Simulation summary

| formula | case | theory | remark | segregation energy from its most stable form, which pushes one Co off its site into an interstice, in bulk CoSi2 (negative if bound) [eV] |
|---|---|---|---|---|
| interstitial nitrogen at the coincidence-lattice interface between Si-terminated CoSi2(111) and Si-terminated 3C-SiC(111) | most stable interstitial site, one solute atom per 1.10 nm², matched at 9:13 surface cells, rotated by 13.9°, SiC strained by 1.5% and 1.5% | r²SCAN | not checked against measurements; an idealized interface, with no sites tried inside the SiC | -1.97 |